Simulation summary

We ran r2SCAN with a full core hole on an O atom (neighbours Zn at 2.02 Å (which has 4 O), In at 2.04 Å (5 O), Zn at 2.11 Å (5 O), In at 2.12 Å (6 O)) in In-Ga-Zn oxide (amorphous, 4:2:3 metal atomic ratio) (no defects, quench #1, broadening = 1 eV, energy calibrated to expt. ZnO peak) (remark: such values missed their lab check; a learned potential made the glass) and found that its O K-edge XANES onset energy at σ = 0.25 Mb is 531.51 eV, its absorption-weighted mean photon energy ⟨E⟩ at the O K edge from 528 to 548 eV is 538.72 eV, its location of the 1st of 5 maxima in the O K-edge absorption cross-section is 533.4 eV, its E_peak (O K-edge XAS, 2nd of 5 peaks) is 535.8 eV, its E_peak (O K-edge absorption, peak 3 of 5) is 538.6 eV and its E_peak (O K-edge XAS, peak 4 of 5) is 540.3 eV. When an O atom (neighbours Ga at 1.93 Å (which has 6 O), In at 2.16 Å (5 O), In at 2.19 Å (5 O)) in am-InGaZnO₄ (no defects, quench #4, broadening = 1 eV, energy calibrated to expt. ZnO peak) is calculated with r2SCAN with a full core hole (remark: such values missed their lab check; a learned potential made the glass), the O K-edge XANES onset energy at σ = 0.25 Mb is 531.48 eV, the absorption-weighted mean photon energy ⟨E⟩ at the O K edge from 528 to 548 eV is 538.26 eV, the location of the 1st of 3 maxima in the O K-edge absorption cross-section is 532.8 eV, the E_peak (O K-edge XAS, 2nd of 3 peaks) is 534.5 eV and the E_peak (O K-edge absorption, peak 3 of 3) is 538.8 eV. When an O atom (neighbours In at 2.17 Å (which has 6 O), In at 2.18 Å (5 O), In at 2.19 Å (5 O), In at 2.24 Å (6 O)) in amorphous In-Ga-Zn oxide (In:Ga:Zn = 2:1:1) (defect-free, quenched sample 3, 1 eV broadening, energy scale calibrated to ZnO's measured peak) is calculated with LAK with a full core hole on r2SCAN geometries (remark: such values missed their lab check; a learned potential made the glass), the O K-edge XANES onset energy at σ = 0.25 Mb is 531.62 eV, the absorption-weighted mean photon energy ⟨E⟩ at the O K edge from 528 to 548 eV is 538.28 eV, the location of the 1st of 5 maxima in the O K-edge absorption cross-section is 533.3 eV, the E_peak (O K-edge XAS, 2nd of 5 peaks) is 535.1 eV, the E_peak (O K-edge absorption, peak 3 of 5) is 538.1 eV and the E_peak (O K-edge XAS, peak 4 of 5) is 543.3 eV. When an O atom (neighbours In at 2.09 Å (which has 4 O), In at 2.15 Å (5 O), In at 2.21 Å (5 O), In at 2.44 Å (6 O); 1.77 Å from the defect) at an O vacancy (charge +2; the missing O was bonded to 4 In; nearest metals In at 1.7 Å, In at 2.1 Å, In at 2.3 Å, In at 2.5 Å and Zn at 3.2 Å) in In-Ga-Zn oxide (amorphous, 5:1:6 metal atomic ratio) (1 eV broadening, energies calibrated against the measured ZnO peak) is calculated with LAK with a full core hole on r2SCAN geometries (remark: such values missed their lab check; a learned potential made the glass; includes a lasting rearrangement of the glass), the O K-edge XANES onset energy at σ = 0.25 Mb is 531.17 eV, the absorption-weighted mean photon energy ⟨E⟩ at the O K edge from 528 to 548 eV is 538.24 eV, the location of the 1st of 4 maxima in the O K-edge absorption cross-section is 532.7 eV, the E_peak (O K-edge XAS, 2nd of 4 peaks) is 537.5 eV, the E_peak (O K-edge absorption, peak 3 of 4) is 539.9 eV and the E_peak (O K-edge XAS, peak 4 of 4) is 544.1 eV. We ran r2SCAN with half a core hole on an O atom (neighbours Ga at 1.83 Å (which has 4 O), Zn at 2.02 Å (4 O), In at 2.22 Å (5 O), In at 2.41 Å (6 O); 3.08 Å from the defect) at an O vacancy (charge +2; the missing O was bonded to 2 In, 1 Ga and 1 Zn; nearest metals Zn at 2.1 Å, In at 2.5 Å, In at 2.5 Å, Ga at 2.7 Å and In at 3.5 Å) in In-Ga-Zn oxide (amorphous, 3:1:1 metal atomic ratio) (1 eV broadening, energies calibrated against the measured ZnO peak) (remark: such values missed their lab check; a learned potential made the glass; includes a lasting rearrangement of the glass) and found that its O K-edge XANES onset energy at σ = 0.25 Mb is 532.19 eV, its absorption-weighted mean photon energy ⟨E⟩ at the O K edge from 528 to 548 eV is 538.71 eV, its location of the 1st of 2 maxima in the O K-edge absorption cross-section is 536.6 eV and its E_peak (O K-edge XAS, 2nd of 2 peaks) is 541.5 eV. When an O atom (neighbours Ga at 1.95 Å (which has 5 O), In at 2.11 Å (6 O), In at 2.16 Å (6 O)) in amorphous In-Ga oxide (In:Ga = 1:1) (defect-free, quenched sample 4, 1 eV broadening, energy scale calibrated to ZnO's measured peak) is calculated with r2SCAN with a full core hole (remark: such values missed their lab check; a learned potential made the glass), the O K-edge XANES onset energy at σ = 0.25 Mb is 531.61 eV, the absorption-weighted mean photon energy ⟨E⟩ at the O K edge from 528 to 548 eV is 538.30 eV, the location of the 1st of 3 maxima in the O K-edge absorption cross-section is 533.9 eV, the E_peak (O K-edge XAS, 2nd of 3 peaks) is 538.3 eV and the E_peak (O K-edge absorption, peak 3 of 3) is 543.5 eV. We ran LAK with a full core hole on r2SCAN geometries on an O atom (neighbours In at 2.04 Å (which has 5 O), In at 2.05 Å (5 O), In at 2.14 Å (5 O)) in amorphous In2O3 (defect-free, quenched sample 2, 1 eV broadening, energy scale calibrated to ZnO's measured peak) (remark: such values missed their lab check; a learned potential made the glass) and found that its O K-edge XANES onset energy at σ = 0.25 Mb is 531.29 eV, its absorption-weighted mean photon energy ⟨E⟩ at the O K edge from 528 to 548 eV is 538.14 eV, its location of the 1st of 3 maxima in the O K-edge absorption cross-section is 532.9 eV, its E_peak (O K-edge XAS, 2nd of 3 peaks) is 536.4 eV and its E_peak (O K-edge absorption, peak 3 of 3) is 539.7 eV. We ran r2SCAN with half a core hole on an O atom (neighbours Ga at 1.95 Å (which has 5 O), In at 2.05 Å (5 O), In at 2.15 Å (6 O), In at 2.35 Å (4 O); 2.9 Å from the defect) at an O vacancy (charge 0; the missing O was bonded to 3 In and 1 Zn; nearest metals Zn at 1.6 Å, In at 1.9 Å, In at 2.5 Å, In at 2.9 Å and In at 3.1 Å) in amorphous In-Ga-Zn oxide (In:Ga:Zn = 3:1:2) (1 eV broadening, energy scale calibrated to ZnO's measured peak) (remark: such values missed their lab check; a learned potential made the glass; it may ionize in a larger cell) and found that its O K-edge XANES onset energy at σ = 0.25 Mb is 531.65 eV, its absorption-weighted mean photon energy ⟨E⟩ at the O K edge from 528 to 548 eV is 538.70 eV, its location of the 1st of 3 maxima in the O K-edge absorption cross-section is 533.8 eV, its E_peak (O K-edge XAS, 2nd of 3 peaks) is 536.2 eV and its E_peak (O K-edge absorption, peak 3 of 3) is 539.7 eV. When the mean spectrum of 8 random O atoms in In-Ga-Zn oxide (amorphous, 1:3:2 metal atomic ratio) (no defects, quench #3, broadening = 1 eV, energy calibrated to expt. ZnO peak) is calculated with LAK with a full core hole on r2SCAN geometries (remark: such values missed their lab check; a learned potential made the glass), the O K-edge XANES onset energy at σ = 0.25 Mb is 531.94 eV, the absorption-weighted mean photon energy ⟨E⟩ at the O K edge from 528 to 548 eV is 538.55 eV, the location of the 1st of 3 maxima in the O K-edge absorption cross-section is 534.5 eV, the E_peak (O K-edge XAS, 2nd of 3 peaks) is 537.6 eV and the E_peak (O K-edge absorption, peak 3 of 3) is 540.5 eV. We ran LAK with a full core hole on r2SCAN geometries on an O atom (neighbours Zn at 1.98 Å (which has 4 O), Zn at 2.00 Å (4 O), Zn at 2.06 Å (4 O), In at 2.17 Å (5 O); 2.73 Å from the defect) at an O vacancy (charge 0; the missing O was bonded to 3 In; nearest metals In at 1.8 Å, In at 1.9 Å, In at 2.7 Å, Zn at 3.0 Å and Zn at 3.3 Å) in a-InZnO (In:Zn = 1:1) (1 eV broadening, energies calibrated against the measured ZnO peak) (remark: such values missed their lab check; a learned potential made the glass) and found that its O K-edge XANES onset energy at σ = 0.25 Mb is 531.74 eV, its absorption-weighted mean photon energy ⟨E⟩ at the O K edge from 528 to 548 eV is 538.49 eV, its location of the 1st of 5 maxima in the O K-edge absorption cross-section is 533.5 eV, its E_peak (O K-edge XAS, 2nd of 5 peaks) is 535.2 eV, its E_peak (O K-edge absorption, peak 3 of 5) is 538.7 eV and its E_peak (O K-edge XAS, peak 4 of 5) is 543.0 eV. We ran LAK with a full core hole on r2SCAN geometries on an O atom (neighbours Zn at 1.98 Å (which has 4 O), In at 2.11 Å (5 O), Zn at 2.12 Å (5 O), In at 2.27 Å (6 O)) in In-Ga-Zn oxide (amorphous, 2:2:1 metal atomic ratio) (no defects, quench #4, broadening = 1 eV, energy calibrated to expt. ZnO peak) (remark: such values missed their lab check; a learned potential made the glass) and found that its O K-edge XANES onset energy at σ = 0.25 Mb is 531.31 eV, its absorption-weighted mean photon energy ⟨E⟩ at the O K edge from 528 to 548 eV is 538.59 eV, its location of the 1st of 3 maxima in the O K-edge absorption cross-section is 534.1 eV, its E_peak (O K-edge XAS, 2nd of 3 peaks) is 537.6 eV and its E_peak (O K-edge absorption, peak 3 of 3) is 542.9 eV. When an O atom (neighbours Ga at 1.84 Å (which has 4 O), Ga at 1.89 Å (5 O), Zn at 1.92 Å (5 O)) in amorphous In-Ga-Zn oxide (In:Ga:Zn = 1:1:2) (defect-free, quenched sample 2, 1 eV broadening, energy scale calibrated to ZnO's measured peak) is calculated with LAK with a full core hole on r2SCAN geometries (remark: such values missed their lab check; a learned potential made the glass), the O K-edge XANES onset energy at σ = 0.25 Mb is 532.65 eV, the absorption-weighted mean photon energy ⟨E⟩ at the O K edge from 528 to 548 eV is 538.94 eV, the location of the 1st of 3 maxima in the O K-edge absorption cross-section is 534.7 eV, the E_peak (O K-edge XAS, 2nd of 3 peaks) is 538.7 eV and the E_peak (O K-edge absorption, peak 3 of 3) is 544.0 eV.